Zr2TiNbN4 [#156] by DFT-PBEsol → bulk modulus B 284 GPa
MgCdGe2As4 [#82] by rMGGAC → calculated bandgap 1.6 eV